Simulation summary

Al at an Ni site in a-Ni50Ta50, avg. over sites / r2SCAN (remark: this method missed its lab check; a learned potential made the glass; only 2 sites gave a value; sites were chosen for an easy hop of the host's atom) / activation energy offset from nickel self-diffusion by vacancy hopping (migration energy difference minus vacancy binding energy): 0.29 eV
Ru at an Ni site in a-Ni55W45, avg. over sites / r2SCAN (remark: this method missed its lab check; a learned potential made the glass; only 2 sites gave a value; sites were chosen for an easy hop of the host's atom) / activation energy offset from nickel self-diffusion by vacancy hopping (migration energy difference minus vacancy binding energy): -0.04 eV